Q: What does PBEsol give for SnCaS2 (P4/nmm) (started as Pmn21)?
A: The energy relative to the P21/m structure is 0.00 meV/atom.